Simulation summary

Compound; Case; Functional; Remark; Result
Cl-terminated Si(100)-(2×1), one Cl per dimer atom; "etch step Cl2(g) → Cl (near the surface, with no covalent bond to it) + Cl (on a further Si), with none of the surface's bonds parted (the first reaction of Cl2 near the Si-Ge back bond of (*Ge)SiCl3; once the site has reacted with 2 Cl2; Ge in place of three of the site's Si neighbours), 1.18 nm² slab cell"; transition-state theory on RPBE//r2SCAN+rVV10; "r2SCAN+rVV10 missed its lab check on barriers; a higher saddle may lie on the way; another bond may react more easily; includes the strain of a crowded layer"; "base-10 logarithm of the forward rate per unoccupied site in s⁻¹, from the gas at 1 Torr, 25 °C -32.8; base-10 logarithm of the forward rate per unoccupied site in s⁻¹, from the gas at 1 Torr, 250 °C -17.6; base-10 logarithm of the forward rate per unoccupied site in s⁻¹, from the gas at 1 Torr, 600 °C -9.4"
amorphous SiO2 surface with an OH density of 4.1 nm⁻²; etch step (*O)3Si(OH) + HF(g) → (*O)3SiF + H2O(g) (HF replacing OH, with a neighbouring group of the surface as the proton's relay), one Si at the site coordinated before the step to O at 1.59, 1.61, 1.64 and 1.65 Å, 1.45 nm² simulation cell; transition-state theory on HSE06-D3(BJ)//r2SCAN+rVV10; "r2SCAN+rVV10 missed its lab check on barriers; one patch of a glass that a learned potential made; one site of one small amorphous model; the surface is metastable, as it has a lower form"; "base-10 logarithm of the forward rate per unoccupied site in s⁻¹, from the gas at 1 Torr, 250 °C 0.7; base-10 logarithm of the forward rate per unoccupied site in s⁻¹, from the gas at 1 Torr, 600 °C 1.1; log10 of the rate coefficient in s⁻¹ for crossing the activation barrier from the adsorbed state, 25 °C -2.3; log10 of the rate coefficient in s⁻¹ for crossing the activation barrier from the adsorbed state, 250 °C 3.6; log10 of the rate coefficient in s⁻¹ for crossing the activation barrier from the adsorbed state, 600 °C 6.7"